First-principles data

With GGA-PBEsol, we obtain for a neutral Al-on-La antisite in LaAlSi (I41md) (30-atom cell, from the pure elements) a formation energy of 3.91 eV. With GGA-PBEsol, we obtain for a neutral Al vacancy in AgAl (P-6m2) (under +0.8% of biaxial strain in the (0001) plane, 36-atom cell) (remark: doubtful) a density of states within about 0.4 eV of the Fermi level of 0.242 states/eV per atom. Calculations on a (112̄0)-oriented surface of H3 Li1 Mg1 (R3c, rhombohedral) (thickness t = 7.4 Å) with r²SCAN (remark: doubtful: it includes the strain energy of another functional's geometry) yield a surface energy of 0.69 J/m2. With LDA, we obtain for an atomically thin sheet of Se4 Sn1 Ta1 (P2/m, monoclinic) (1-layer slab) a density of states at the Fermi level of 0.499 states/eV per atom. Calculations on YAgF4 (R-3m) with SevenNet-l3i5 (machine-learned potential) yield a shear modulus (Hill average) of 19.03 GPa, a Young's modulus (Hill average) of 52.14 GPa, an elastic constant C11 of 123.3 GPa, an elastic constant C12 of 57.99 GPa, an elastic constant C13 of 43.90 GPa and an elastic constant C33 of 81.56 GPa. Calculations on a neutral As vacancy (next to 1 Al and 3 Ga) in CuPt-ordered GaAlAs2 (R3m) (28-atom cell, from the pure elements) with GGA-PBE yield a formation energy of 3.38 eV. With r2SCAN+rVV10, we obtain for a (112̄0)-oriented surface of Ga1 In1 Sb2 (P3m1, trigonal) (thickness t = 4.5 Å) an electron affinity of 3.79 eV. With PBEsol+D3(BJ), we obtain for Ca4 Se1 Te3 (Pm3̄m, cubic) a bulk modulus of 49 GPa.